Relaxed structures from a DFT study of interstitial Na near the interface of SiO2 on Si3N4

They can include metastable forms and reference structures, such as a clean host or a free molecule. Learned potentials proposed many of the starting structures, and made any amorphous part.

A periodic cell (H11N81NaO75Si97, charge +1), relaxed in r2SCAN:
265
Lattice="11.3 0 0 0 11.3 0 0.0291 0.0511 25.4063" pbc="T T T"
O 6.294 10.14 0.132
N 1.798 6.465 0.34
Si 6.869 8.626 0.254
Si 3.215 9.725 0.317
O 10.515 10.593 0.296
O 9.003 5.903 0.369
N 10.714 7.842 0.396
Si 9.632 2.259 0.685
O 4.995 5.914 0.778
N 4.189 8.359 0.812
O 11.085 2.952 0.931
N 1.669 9.263 0.869
Si 1.152 2.015 1.057
Si 6.125 4.794 1.086
N 3.772 11.144 1.084
N 8.302 3.107 1.281
Si 3.48 3.82 1.322
Si 5.506 10.914 1.281
Si 10.011 6.612 1.429
N 6.265 1.042 1.607
O 2.563 2.526 1.659
N 5.091 3.509 1.717
N 9.258 0.865 1.798
N 6.629 7.962 1.83
Si 10.62 11.13 1.875
N 11.207 5.501 1.998
Si 1.531 6.125 1.969
Si 7.773 1.599 2.065
N 0.675 0.877 2.208
N 2.718 4.953 2.331
N 7.115 5.284 2.423
Si 5.032 8.414 2.383
Si 1.302 9.186 2.579
Si 5.519 2.154 2.727
Si 8.04 3.893 2.806
N 10.974 9.762 2.828
N 5.206 10.055 2.796
N 9.153 7.111 2.902
Si 3.755 11.019 2.889
Si 7.395 6.924 2.964
H 10.256 9.06 2.974
N 1.476 7.536 3.071
N 7.079 2.545 3.405
Si 10.983 4.607 3.459
H 3.624 6.883 3.477
N 2.381 10.177 3.506
N 4.306 1.264 3.631
N 0.883 3.415 3.734
N 9.495 3.837 3.736
N 4.406 7.481 3.691
Si 0.707 1.685 3.834
Si 2.388 4.234 3.853
H 9.725 1.866 4.105
N 10.459 1.259 4.435
Si 9.661 6.713 4.547
N 11.165 5.987 4.638
N 6.827 7.377 4.585
N 2.422 5.662 4.73
Si 1.346 6.912 4.732
N 1.96 1.13 4.901
N 3.438 3.516 4.994
Si 3.525 1.853 5.115
N 8.437 5.546 5.108
Si 1.893 10.703 5.103
H 7.412 2.446 5.217
Si 5.243 7.202 5.169
Si 9.029 4.011 5.464
N 0.325 10.392 5.666
Si 10.279 0.294 5.78
Si 7.788 6.835 5.931
N 9.271 7.767 5.856
N 8.068 2.696 5.965
Si 3.31 4.98 5.968
N 4.871 5.656 6.025
N 1.852 7.691 6.216
N 3.078 10.131 6.234
N 8.918 10.667 6.277
H 10.853 4.992 6.383
H 5.558 10.667 6.408
N 5.067 8.266 6.563
N 4.177 1.522 6.688
N 10.172 4.295 6.66
Si 3.356 8.513 6.806
Si 9.297 9.072 6.907
Si 4.289 11.118 6.97
N 10.743 0.844 7.306
N 2.278 5.158 7.375
Si 5.795 5.258 7.443
N 7.007 6.541 7.406
Si 0.362 10.628 7.378
Si 7.471 2.475 7.559
N 6.066 3.531 7.653
Si 1.824 6.782 7.75
N 7.7 9.148 7.758
Si 7.984 10.886 7.758
N 6.799 0.856 7.923
Si 6.332 8.124 7.868
N 10.764 9.277 7.956
Si 4.677 2.539 8.096
N 1.635 0.194 8.151
N 0.588 3.147 8.274
Si 10.254 3.784 8.254
N 3.165 7.678 8.331
Si 0.534 1.482 8.413
N 8.93 2.702 8.512
Si 1.959 4.051 8.639
N 4.222 10.829 8.697
N 3.268 3.076 8.889
N 4.902 5.532 8.859
N 0.58 6.94 8.951
Si 5.667 0.358 9.245
N 8.883 11.16 9.197
Si 0.239 8.597 9.312
Si 2.6 10.953 9.442
Si 4.296 7.005 9.453
N 5.617 8.136 9.477
Si 9.406 1.459 9.605
N 10.22 4.843 9.601
H 5.272 4.971 9.619
N 5.102 1.848 9.717
N 1.697 9.535 9.881
N 11.091 1.262 9.978
H 9.365 4.826 10.138
N 1.707 4.818 10.174
Si 0.243 5.727 10.216
N 6.472 10.637 10.309
Si 3.572 2.286 10.428
N 2.419 0.98 10.678
Si 8.057 11.169 10.688
N 10.899 8.68 10.902
Si 5.865 9.131 10.856
N 8.437 1.572 10.999
N 3.857 6.49 11.047
H 8.789 7.042 11.058
Si 0.654 0.856 11.382
Si 2.924 5.014 11.364
Si 1.17 9.207 11.479
N 3.677 3.471 11.721
Si 9.97 7.535 11.78
N 11.162 6.243 11.851
O 7.037 8.734 11.947
N 4.462 9.178 11.923
N 8.709 10.746 12.245
Si 3.759 7.639 12.329
N 0.944 10.672 12.291
N 2.03 8.008 12.421
Si 9.084 1.161 12.507
N 10.785 1.594 12.608
O 2.228 5.405 12.795
O 5.622 4.745 12.938
Si 1.146 6.603 12.949
Si 7.435 9.937 13.013
N 6.088 11.066 13.05
Si 4.545 3.54 13.258
N 9.626 8.16 13.339
Si 4.606 10.251 13.326
H 10.185 8.988 13.523
O 3.258 11.133 13.544
O 5.425 2.249 13.61
O 8.057 1.623 13.705
N 4.656 7.054 13.768
Si 1.695 10.747 13.816
Si 6.015 5.967 13.923
O 7.466 6.754 13.917
Si 6.516 1.145 13.977
Si 0.125 1.892 14.139
O 1.226 3.068 14.175
O 0.832 6.866 14.535
Si 8.423 7.948 14.534
O 0.907 0.562 14.649
O 3.623 3.752 14.627
O 1.51 9.425 14.7
N 7.575 9.445 14.664
N 4.845 9.552 14.914
O 10.288 2.227 15.222
O 6.196 5.165 15.338
Si 4.514 7.923 15.257
Si 2.267 3.287 15.409
O 6.393 0.532 15.495
Si 1.526 8.013 15.466
Si 6.289 10.189 15.639
O 3.046 7.629 15.854
O 9.126 7.775 15.984
O 2.444 1.872 16.248
O 1.528 4.353 16.45
O 5.63 7.41 16.35
Si 6.329 5.98 16.722
Si 10.262 1.997 16.812
O 10.501 5.783 16.849
O 0.807 8.232 16.898
O 8.769 1.541 17.163
Si 9.301 6.788 17.242
O 0.098 0.956 17.278
O 6.178 9.951 17.256
Si 1.706 0.895 17.366
Si 0.222 4.657 17.397
O 7.823 6.107 17.357
O 1.986 10.569 17.488
O 10.6 3.356 17.596
O 5.471 5.144 17.77
Si 1.233 9.251 18.095
O 4.694 2.789 18.375
Si 7.982 1.787 18.538
O 7.29 3.252 18.583
Si 5.846 10.765 18.617
O 6.85 0.697 18.729
O 2.272 1.568 18.737
Si 5.812 3.908 18.733
O 9.673 7.509 18.678
O 4.389 0.153 18.76
O 11.123 9.712 18.772
O 0.632 5.115 18.892
Si 3.84 1.636 19.126
O 2.099 8.382 19.198
Si 9.984 8.858 19.531
O 9.059 1.506 19.712
O 8.584 9.609 19.787
O 6.042 9.832 19.943
O 5.752 4.6 20.192
O 3.831 6.536 20.235
Si 0.779 4.957 20.478
Si 2.518 7.466 20.478
O 3.945 2.097 20.676
O 1.863 3.8 20.731
Si 7.375 9.854 20.859
O 1.293 6.448 20.965
Si 4.857 5.592 21.095
O 10.59 8.723 21.076
Si 8.954 1.004 21.24
O 10.679 4.62 21.328
Si 3.164 3.225 21.518
O 7.661 11.335 21.509
O 10.228 0.077 21.631
O 2.877 8.45 21.722
O 8.956 2.429 22.031
O 4.008 4.531 21.987
O 5.828 6.517 21.983
O 7.308 8.705 22.009
Si 10.834 9.982 22.142
O 1.111 10.258 22.374
Si 10.054 3.544 22.455
Na 10.579 6.868 22.565
O 2.675 2.453 22.824
Si 6.822 7.41 22.881
O 11.304 2.676 22.955
Si 2.185 9.195 22.965
O 8.152 6.516 23.279
O 10.138 9.383 23.481
Si 1.414 2.933 23.678
O 9.378 4.386 23.672
O 1.439 4.63 23.731
O 1.243 8.11 23.765
O 3.676 6.546 23.995
O 3.207 9.8 24.066
N 6.125 7.772 24.395
Si 8.325 5.359 24.455
Si 2.547 5.498 24.578
H 9.54 1.849 24.708
O 1.482 1.871 24.896
O 6.912 4.766 24.997
Si 4.704 7.164 25.133
Si 9.96 9.269 25.099
O 3.344 4.22 25.172
O 8.44 8.893 25.344
Si 1.08 7.984 25.388

A periodic cell (H11N81NaO75Si97, net moment 1 μB), relaxed in r2SCAN:
265
Lattice="11.3 0 0 0 11.3 0 0.0291 0.0511 25.4063" pbc="T T T"
O 6.316 10.116 0.131
O 9.054 5.87 0.339
N 1.753 6.38 0.299
Si 6.893 8.603 0.25
Si 3.228 9.693 0.308
O 10.55 10.558 0.309
N 10.73 7.825 0.408
Si 9.619 2.146 0.67
O 11.101 2.857 0.818
O 5.017 5.897 0.788
N 4.197 8.325 0.803
N 1.695 9.208 0.882
Si 1.192 1.929 1.016
Si 6.134 4.77 1.109
N 3.785 11.106 1.083
N 8.347 3.056 1.296
Si 3.497 3.797 1.341
Si 5.521 10.883 1.28
Si 9.985 6.652 1.462
N 6.28 1.014 1.606
O 2.566 2.503 1.63
N 5.105 3.485 1.741
N 9.258 0.793 1.803
N 6.642 7.922 1.817
Si 10.639 11.076 1.889
N 11.186 5.488 1.986
Si 1.537 6.105 1.966
Si 7.785 1.556 2.088
N 0.683 0.845 2.192
N 2.716 4.94 2.322
N 7.148 5.257 2.424
Si 5.043 8.37 2.373
Si 1.331 9.132 2.593
Si 5.528 2.117 2.738
Si 8.062 3.859 2.811
N 11.005 9.716 2.843
N 5.226 10.008 2.784
N 9.15 7.126 2.918
Si 3.774 10.963 2.89
Si 7.394 6.907 2.983
H 10.279 9.033 3.025
N 1.509 7.48 3.079
N 7.094 2.513 3.408
Si 10.991 4.601 3.481
H 3.662 6.803 3.458
N 2.397 10.136 3.513
N 4.333 1.189 3.61
N 0.893 3.408 3.711
N 4.413 7.441 3.673
Si 0.717 1.679 3.818
N 9.501 3.834 3.755
Si 2.418 4.224 3.862
H 9.751 1.912 4.126
N 10.463 1.253 4.407
N 11.179 5.98 4.628
Si 9.678 6.72 4.568
N 6.824 7.392 4.581
N 3.541 3.463 4.844
N 2.458 5.581 4.821
Si 1.404 6.845 4.764
N 1.967 1.114 4.862
Si 3.542 1.82 5.063
N 8.44 5.567 5.099
Si 1.891 10.694 5.102
H 7.432 2.434 5.23
Si 5.235 7.181 5.169
Si 9.02 4.031 5.482
N 0.318 10.412 5.664
Si 10.274 0.314 5.775
Si 7.786 6.857 5.931
N 9.279 7.785 5.858
N 8.087 2.697 5.971
N 4.905 5.654 5.993
Si 3.401 4.797 6.076
N 1.843 7.705 6.206
N 3.066 10.14 6.244
N 8.913 10.688 6.271
H 10.841 5.024 6.423
H 5.537 10.664 6.425
N 5.055 8.268 6.55
N 4.159 1.531 6.646
N 10.141 4.342 6.687
Si 3.348 8.517 6.801
Si 9.293 9.098 6.908
Si 4.274 11.144 6.976
N 10.736 0.874 7.294
N 2.209 5.187 7.402
Si 5.798 5.27 7.424
N 7.012 6.571 7.405
Si 0.359 10.66 7.375
Si 7.461 2.494 7.569
N 6.113 3.572 7.657
N 7.692 9.172 7.749
Si 1.801 6.799 7.75
Si 7.971 10.911 7.754
N 6.797 0.878 7.899
Si 6.322 8.146 7.856
Si 4.553 2.734 7.956
N 10.757 9.313 7.956
N 1.622 0.231 8.152
N 0.53 3.181 8.304
Si 10.215 3.821 8.28
N 3.146 7.701 8.33
Si 0.516 1.516 8.415
N 8.92 2.718 8.524
Si 1.896 4.096 8.664
N 4.206 10.877 8.701
N 3.165 3.082 8.914
N 4.91 5.561 8.85
N 0.558 6.984 8.962
Si 5.639 0.459 9.217
N 8.866 11.181 9.2
Si 0.229 8.636 9.314
Si 4.284 7.026 9.441
Si 2.594 10.992 9.443
N 5.597 8.174 9.462
Si 9.398 1.477 9.608
N 10.175 4.9 9.612
H 5.286 5.001 9.608
N 5.078 1.951 9.655
N 1.687 9.572 9.881
N 11.081 1.269 9.981
N 1.655 4.852 10.207
H 9.325 4.878 10.156
Si 0.209 5.775 10.223
N 6.427 10.711 10.297
Si 3.565 2.315 10.407
N 2.417 0.993 10.696
Si 8.021 11.209 10.679
Si 5.833 9.192 10.827
N 10.886 8.724 10.903
N 8.424 1.605 10.998
N 3.838 6.514 11.037
H 8.772 7.096 11.054
Si 0.656 0.875 11.378
Si 2.896 5.038 11.365
Si 1.162 9.238 11.478
N 3.653 3.499 11.722
Si 9.954 7.583 11.777
N 11.134 6.287 11.862
O 7.008 8.779 11.918
N 4.439 9.213 11.915
N 8.683 10.775 12.234
Si 3.745 7.667 12.313
N 0.931 10.695 12.301
N 2.017 8.037 12.421
Si 9.071 1.184 12.501
N 10.772 1.612 12.607
O 2.213 5.44 12.803
O 5.613 4.77 12.924
Si 1.129 6.636 12.946
Si 7.411 9.965 12.996
N 6.067 11.095 13.051
Si 4.529 3.568 13.243
N 9.61 8.209 13.333
Si 4.585 10.28 13.32
H 10.153 9.05 13.509
O 5.415 2.282 13.61
O 3.242 11.165 13.557
O 8.044 1.645 13.704
N 4.652 7.083 13.752
Si 1.681 10.77 13.821
Si 6.008 5.995 13.903
O 7.46 6.783 13.9
Si 6.501 1.173 13.973
Si 0.109 1.91 14.135
O 1.215 3.08 14.168
O 0.814 6.895 14.533
Si 8.411 7.98 14.523
O 3.612 3.78 14.621
N 7.556 9.471 14.649
O 0.883 0.579 14.656
O 1.508 9.448 14.709
N 4.829 9.576 14.91
O 10.274 2.25 15.219
Si 4.508 7.943 15.243
O 6.192 5.191 15.318
Si 2.258 3.302 15.398
O 6.377 0.558 15.492
Si 1.521 8.031 15.463
Si 6.277 10.214 15.626
O 3.042 7.639 15.841
O 9.115 7.8 15.971
O 2.444 1.882 16.228
O 5.624 7.429 16.338
O 1.514 4.355 16.448
Si 6.33 6.001 16.703
Si 10.25 2.016 16.807
O 10.494 5.796 16.817
O 0.809 8.237 16.896
O 8.763 1.542 17.163
Si 9.302 6.806 17.223
O 6.189 9.965 17.243
Si 1.701 0.907 17.346
O 0.094 0.985 17.273
O 7.824 6.121 17.333
Si 0.205 4.673 17.39
O 1.973 10.582 17.477
O 10.57 3.378 17.59
O 5.481 5.16 17.755
Si 1.218 9.264 18.092
O 4.712 2.794 18.308
Si 7.985 1.792 18.543
O 7.297 3.261 18.586
Si 5.852 10.77 18.606
O 4.393 0.159 18.724
O 6.847 0.708 18.736
O 2.282 1.583 18.711
Si 5.816 3.916 18.708
O 9.678 7.511 18.655
O 11.098 9.725 18.738
O 0.606 5.128 18.883
Si 3.856 1.649 19.071
O 2.086 8.407 19.2
Si 9.988 8.85 19.53
O 9.063 1.504 19.714
O 8.572 9.586 19.769
O 6.036 9.838 19.932
O 5.726 4.593 20.173
O 3.833 6.551 20.191
Si 0.754 4.969 20.474
Si 2.506 7.467 20.467
O 3.979 2.132 20.611
O 1.843 3.793 20.703
Si 7.375 9.836 20.846
O 1.325 6.428 20.944
O 10.613 8.734 21.041
Si 4.834 5.601 21.064
Si 8.972 0.973 21.235
O 10.673 4.527 21.284
Si 3.16 3.23 21.454
O 7.672 11.314 21.502
O 10.25 0.059 21.615
O 2.895 8.439 21.718
O 8.962 2.392 22.044
O 3.979 4.539 21.962
O 5.788 6.524 21.965
O 7.285 8.694 21.999
Si 10.844 9.943 22.126
Si 10.052 3.524 22.431
O 1.122 10.246 22.372
O 2.696 2.384 22.734
Si 6.812 7.391 22.856
O 11.294 2.674 23.02
Si 2.195 9.185 22.958
O 8.086 6.447 23.25
O 10.13 9.433 23.483
Si 1.467 2.828 23.631
O 9.376 4.337 23.697
O 1.52 4.531 23.75
O 1.283 8.113 23.781
O 3.717 6.523 23.997
O 3.225 9.799 24.06
Si 8.298 5.35 24.429
N 6.144 7.761 24.388
Si 2.626 5.453 24.568
H 9.481 1.751 24.694
O 1.565 1.78 24.858
O 6.924 4.726 25.026
Na 11.083 4.892 25.102
Si 4.742 7.146 25.135
Si 9.982 9.248 25.077
O 3.423 4.193 25.182
Si 1.093 7.953 25.375
O 8.469 8.86 25.368

A periodic cell (H11N81NaO75Si97, net moment 1 μB), relaxed in r2SCAN:
265
Lattice="11.3 0 0 0 11.3 0 0.0291 0.0511 25.4063" pbc="T T T"
O 6.307 10.14 0.124
N 1.81 6.469 0.336
Si 6.879 8.625 0.253
Si 3.227 9.728 0.311
O 10.519 10.595 0.294
O 9.007 5.914 0.37
N 10.725 7.842 0.393
Si 9.645 2.264 0.688
O 5.003 5.917 0.779
N 4.2 8.363 0.81
O 11.1 2.958 0.924
N 1.679 9.268 0.86
Si 1.162 2.016 1.058
Si 6.134 4.798 1.093
N 3.788 11.148 1.071
N 8.316 3.114 1.281
Si 3.49 3.821 1.317
Si 5.521 10.919 1.273
Si 10.023 6.614 1.432
N 6.281 1.048 1.595
O 2.578 2.524 1.648
N 5.102 3.511 1.712
N 9.27 0.87 1.798
N 6.642 7.963 1.828
Si 10.63 11.133 1.877
N 11.22 5.503 1.992
Si 1.543 6.129 1.967
Si 7.785 1.605 2.064
N 0.684 0.88 2.205
N 2.728 4.953 2.321
N 7.127 5.287 2.424
Si 5.046 8.419 2.385
Si 1.316 9.191 2.575
Si 5.532 2.156 2.722
Si 8.056 3.898 2.811
N 10.987 9.762 2.821
N 5.221 10.062 2.785
N 9.168 7.113 2.901
Si 3.768 11.026 2.88
Si 7.41 6.928 2.968
H 10.27 9.066 2.988
N 1.492 7.541 3.064
N 7.09 2.549 3.4
Si 11 4.61 3.458
H 3.639 6.894 3.489
N 2.395 10.186 3.491
N 4.32 1.268 3.615
N 0.9 3.418 3.725
N 9.512 3.84 3.732
N 4.428 7.489 3.693
Si 0.722 1.687 3.841
Si 2.405 4.238 3.85
H 9.741 1.867 4.132
N 10.48 1.257 4.446
Si 9.681 6.712 4.55
N 11.187 5.99 4.628
N 6.849 7.38 4.583
N 2.447 5.67 4.718
Si 1.368 6.917 4.733
N 1.984 1.135 4.888
N 3.46 3.522 4.98
Si 3.547 1.86 5.109
N 8.456 5.545 5.107
Si 1.918 10.707 5.101
H 7.442 2.435 5.23
Si 5.266 7.209 5.176
Si 9.054 4.011 5.469
N 0.355 10.395 5.662
Si 10.312 0.299 5.804
Si 7.811 6.839 5.933
N 9.295 7.766 5.852
N 8.112 2.684 5.963
Si 3.332 4.987 5.963
N 4.895 5.66 6.018
N 1.874 7.696 6.208
N 3.118 10.129 6.2
H 5.609 10.694 6.264
N 8.956 10.658 6.284
H 10.88 4.991 6.397
N 5.096 8.276 6.562
N 4.223 1.523 6.656
N 10.2 4.288 6.659
Si 3.382 8.52 6.805
Si 9.334 9.066 6.915
Si 4.363 11.109 6.905
N 10.778 0.832 7.33
N 2.295 5.156 7.359
Si 5.826 5.254 7.437
N 7.029 6.545 7.402
Si 0.396 10.621 7.382
Si 7.518 2.46 7.565
N 6.112 3.532 7.623
Si 1.843 6.779 7.745
N 7.735 9.142 7.764
Si 8.04 10.882 7.777
N 6.846 0.838 7.892
Si 6.359 8.13 7.878
N 10.801 9.263 7.945
N 1.671 0.174 8.143
Si 4.718 2.542 8.07
N 0.631 3.122 8.244
Si 10.295 3.751 8.249
N 3.191 7.668 8.316
Si 0.568 1.458 8.469
N 8.971 2.675 8.52
Si 1.989 4.037 8.625
N 4.299 10.782 8.61
N 4.931 5.528 8.849
N 3.32 3.091 8.868
N 0.596 6.937 8.935
Si 5.7 0.342 9.203
N 8.919 11.15 9.226
Si 0.28 8.599 9.313
Si 4.314 6.996 9.449
Si 2.673 10.927 9.412
N 5.631 8.127 9.478
N 10.239 4.837 9.575
H 5.27 4.946 9.607
Si 9.45 1.454 9.661
N 5.172 1.85 9.658
N 1.737 9.515 9.871
N 11.133 1.296 10.032
N 1.72 4.819 10.146
H 9.411 4.756 10.147
Si 0.255 5.724 10.194
N 6.473 10.629 10.299
Si 3.637 2.244 10.393
N 2.61 0.891 10.595
Si 8.052 11.168 10.697
N 10.91 8.701 10.887
Si 5.848 9.135 10.857
N 8.396 1.568 10.998
N 3.856 6.485 11.035
H 8.796 7.07 11.011
Si 2.925 4.998 11.343
Si 0.742 1.075 11.518
Si 1.168 9.273 11.476
N 3.688 3.461 11.688
Si 9.973 7.554 11.748
N 11.157 6.252 11.82
N 4.435 9.176 11.916
O 6.997 8.724 11.963
Si 3.732 7.637 12.313
N 0.929 10.728 12.285
N 8.64 10.756 12.274
N 2.016 8.027 12.419
Si 8.978 1.181 12.55
N 10.599 1.623 12.696
O 2.219 5.412 12.766
Si 1.136 6.614 12.921
O 5.598 4.711 12.96
Si 7.375 9.939 13.02
N 6.023 11.056 13.064
Si 4.482 3.53 13.257
N 9.602 8.163 13.313
Si 4.544 10.242 13.329
H 10.133 9.014 13.483
O 3.218 11.131 13.595
O 7.923 1.652 13.723
O 5.299 2.215 13.659
N 4.633 7.038 13.759
Si 1.633 10.792 13.816
Si 5.99 5.951 13.919
O 7.445 6.734 13.908
Si 6.414 1.132 14.002
Si 0.038 1.927 14.149
O 1.122 3.127 14.224
O 0.795 6.87 14.508
Si 8.399 7.94 14.506
O 3.551 3.781 14.62
O 0.851 0.604 14.669
N 7.533 9.426 14.667
O 1.429 9.455 14.701
N 4.803 9.53 14.917
Si 4.468 7.905 15.243
O 10.247 2.271 15.292
O 6.174 5.167 15.347
Si 2.203 3.307 15.412
Si 1.474 8.031 15.432
O 6.321 0.505 15.519
Si 6.244 10.161 15.641
O 2.991 7.631 15.823
O 9.106 7.755 15.959
O 2.409 1.892 16.256
O 5.564 7.399 16.365
O 1.501 4.364 16.497
Si 6.288 5.985 16.726
Si 10.244 2.002 16.86
O 10.446 5.757 16.868
O 0.776 8.226 16.887
O 8.754 1.522 17.204
Si 9.263 6.789 17.233
O 0.074 0.948 17.316
O 6.155 9.927 17.268
Si 1.683 0.895 17.356
Si 0.187 4.655 17.426
O 7.777 6.132 17.373
O 1.971 10.566 17.477
O 10.589 3.344 17.683
O 5.443 5.133 17.776
Si 1.216 9.246 18.073
O 4.683 2.772 18.374
Si 7.957 1.776 18.563
O 7.269 3.243 18.6
Si 5.829 10.748 18.622
O 2.258 1.551 18.738
Si 5.791 3.899 18.733
O 9.642 7.523 18.666
O 4.373 0.135 18.776
O 6.828 0.683 18.756
O 11.115 9.713 18.771
O 0.599 5.157 18.912
Si 3.823 1.622 19.122
O 2.08 8.376 19.188
Si 9.97 8.863 19.522
O 9.029 1.51 19.746
O 8.578 9.626 19.794
O 6.031 9.82 19.956
O 5.732 4.591 20.194
O 3.823 6.541 20.233
Si 0.765 4.969 20.489
Si 2.507 7.471 20.47
O 3.929 2.097 20.671
O 1.845 3.804 20.727
Si 7.367 9.852 20.865
O 1.293 6.453 20.987
Si 4.845 5.593 21.093
O 10.579 8.725 21.07
Si 8.938 1.001 21.267
O 10.67 4.625 21.347
Si 3.149 3.228 21.509
O 7.648 11.327 21.537
O 10.218 0.077 21.648
O 2.877 8.46 21.711
O 3.989 4.535 21.985
O 5.824 6.51 21.982
O 7.311 8.694 22.009
O 8.949 2.425 22.063
Si 10.83 9.979 22.14
O 1.108 10.257 22.37
Si 10.052 3.542 22.47
Na 10.576 6.877 22.572
O 2.67 2.454 22.818
Si 6.822 7.401 22.879
O 11.305 2.675 22.96
Si 2.187 9.198 22.959
O 8.153 6.507 23.275
O 10.145 9.374 23.482
Si 1.416 2.933 23.681
O 9.385 4.385 23.691
O 1.442 4.629 23.736
O 1.252 8.11 23.761
O 3.686 6.547 23.993
O 3.213 9.802 24.057
N 6.133 7.769 24.394
Si 8.33 5.361 24.464
Si 2.556 5.498 24.577
H 9.55 1.851 24.712
O 1.489 1.867 24.894
O 6.917 4.768 25.001
Si 4.711 7.165 25.134
Si 9.97 9.269 25.101
O 3.358 4.221 25.165
O 8.449 8.889 25.34
Si 1.091 7.986 25.385
